{"compound": "OH⁻-mediated Al–N bond scission in the AlN model cluster Al(NH2)2(NH3)-NHAl(NH2)2(NH3) in water", "system": "3 further explicit waters, etchant at 1 mol/L, hydrolysis", "method": "ωB97M-V/SMD//B3LYP-D4", "remark": "this method missed its lab check; the change with temperature is unreliable; a structure keeps a stray imaginary mode; the metal has fewer neighbors than in many solids, so may react far more easily than its film; the metal may hold too few waters; ωB97M-V's barriers on metals are below measured ones; forms with a further bridge, which can be much lower, were left out", "maximum Gibbs energy rise from the reactants or any minimum to a later transition state at 80 °C [kJ mol⁻¹]": 36.8, "log10(k_Eyring/s⁻¹) per bond at 80 °C with 1 mol/L etchant": 7.4}